DFT results

Sb diffusion in bulk fcc Cu by r2SCAN meta-GGA (remark: this method missed its lab check) -> activation energy including any defect formation 1.63 eV
gas-phase silylation reaction Rh(CH₂CHCH₂)(CO)₂ + Si₂H₆ → Rh(SiH₃)(CO)₂ + SiH₃CH₂CHCH₂ by ωB97M-V//ωB97X-D3(BJ) (remark: not checked against measurements) -> transition-state enthalpy at 298 K (relative to the separated reactants, singlet path, step 2 of 2) 15.0 kJ/mol
C interstitial at the asymmetric Σ33 (2̄ 1̄3 5)/(3̄ 3̄ 2) grain boundary in bcc Mo (misorientation angle 33.6°), site no. 32 of 76 in order of increasing energy from a machine-learning potential, 0.72 solutes per nm² by r2SCAN + Landauer transport (remark: this method missed its lab check on pure metals' clean boundaries) -> specific resistance added to the clean boundary's 0.037 fΩ m², specific resistance 0.875 fΩ m², mean electron reflection probability (incident from the (-2 -13 5) grain) 51.9 %, mean electron reflection probability (incident from the (-3 -3 2) grain) 51.2 %, Landauer conductance per area 0.5888 ×10¹⁵ S/m²
Si₄O₅N₂ in non-crystalline form, reaction Si-N + NH3 → Si-NH2 + H-N of one molecule with one Si-N bond, arithmetic mean across 3 typical bonds by r2SCAN on r2SCAN+rVV10 geometries (remark: barely checked against measurements; a learned potential made the glass; probably about 0.2 eV too low, to judge by coupled cluster on molecules; at some sites the attacked bond doesn't fully break; at some sites a higher saddle may lie on the way) -> transition-state energy (relative to the free gas and the empty glass) 2.49 eV
a-SiO₂ with a surface OH coverage of 4.1 per nm², reaction O-[C6H15Si]* + MoO2Cl2 → O-MoOCl2(O[C6H15Si])* at a full inhibitor layer of butyl(dimethylamino)dimethylsilane (bound by SiMe2(nBu)(NMe2) + H* → SiC6H15* + C2H7N; 2.1 per nm²), less one molecule per cell,, 1.45 nm² slab cell, gas phase at 10 Pa by transition-state theory on r2SCAN+rVV10 (remark: not checked against measurements; an unconfirmed saddle; one patch of a glass that a learned potential made; the product can fall back, so it assumes a further step that takes 1 s; the slab has a lower form; with estimated vibrations) -> log10 of the net rate per site in s⁻¹, ignoring competing reactions (250 °C) -9.1, log10 of the net rate per site in s⁻¹, ignoring competing reactions (400 °C) -9.7, log10 of the net rate per site in s⁻¹, ignoring competing reactions (550 °C) -10.5
clean TiN(100), reaction Mo(NtBu)2(NMe2)2 → Mo(NtBu)2(NMe2)* + NMe2* (Mo(NtBu)2(NMe2)2 = bis(tert-butylimido)bis(dimethylamido)molybdenum) at a full inhibitor layer of aniline (bound by aniline → C6H6N* + ½ H2; 4.5 per nm²), A = 1.78 nm² per cell by r2SCAN+rVV10 (remark: not checked against measurements; from a constrained structure, not a true saddle; its electronic state is in doubt) -> activation barrier (from the adsorbed state) 5.52 eV
single H atom adsorbed on a suspended 2H-MoSe₂ monolayer by rev-vdW-DF2 (remark: the same atoms are lower as another defect; such values missed their lab check) -> transition level above valence band (+1/0) 0.63 eV, transition level below conduction band (+1/0) 0.87 eV, transition level relative to the vacuum level (+1/0) -4.91 eV, transition level above valence band (0/-1) 1.30 eV, transition level below conduction band (0/-1) 0.19 eV, transition level relative to the vacuum level (0/-1) -4.23 eV
bare rutile TiO2(110), ordered monolayer of the thiol C4H10S (R-SH → RS* + H*, R = butyl, H* on a surface anion), 1-molecule cell, 2.61 molecules/nm² by r2SCAN+rVV10 on rev-vdW-DF2 geometries (remark: not checked against measurements; sensitive to the slab's thickness) -> reaction energy per molecule (from the uncoated surface and the gas, negative if favourable) -1.25 eV